Within vdW-DF-C09, ZnWO4 (space group P2/c) is found to have a calculated largest gap near E$_{F}$ of 2.955 eV and a calculated E$_{LUMO}$ − E$_{HOMO}$ of 2.955 eV.
Li substituting for Ca in Ba7Ca (space group Fm-3m) (1 in 4) was studied in hybrid DFT (HSE06), where its density of states N(E) averaged over approximately E$_{F}$ ± 0.4 eV equals 1.376 states/eV per atom.
Within hybrid DFT (HSE06), the point defect Pu$_{Sr}^{0}$ in SrPuO$_{4}$ (strontium plutonium oxide) (space group R$\bar{3}$m) (24-atom host supercell) is found to have a total spin moment per cell of 14 Bohr magnetons and a maximum site-projected spin moment of 3.039 Bohr magnetons.
Ge5Si2C (space group Cmm2) was studied in DFT (r2SCAN), where its lattice parameter a equals 7.492 angstrom, its lattice parameter b equals 7.566 angstrom, its unit cell dimension c equals 5.324 angstrom, its calculated density equals 4.747 g/cm³, its average nearest-neighbour interatomic distance equals 2.177 angstrom and its mean shortest distance from Si to any other atom equals 2.006 angstrom.
The (10$\bar{1}$0) face of La-Pt-Ni-Sn compound La$_{3}$Pt$_{2}$NiSn$_{3}$ (space group P$\bar{6}$2m) (d$_{slab}$ = 6.6 Å) was studied in DFT-PBEsol, where its surface energy σ equals 1.24 J/m^2.
Within BEEF-vdW, a neutral Si-on-Ni antisite in ScNi2Si (space group P63/mmc) (32-atom cell) is found to have a density of states N(E) averaged over approximately E$_{F}$ ± 0.4 eV of 0.508 states/eV per atom.
Within r²SCAN+SOC, a neutral Nb vacancy (site 1 of 5) in TaNb14Sb (space group P4/mmm) (32-atom cell, from the pure elements) (remark: doubtful: it includes the strain energy of another functional's geometry) is found to have a formation energy of 2.80 eV.
Within PET-OMat-S+D3(BJ) (machine-learned potential), ordered MoS$_{1.5}$Te$_{0.5}$ (space group P2/m) is found to have a bulk modulus B$_{0}$ of 56 GPa.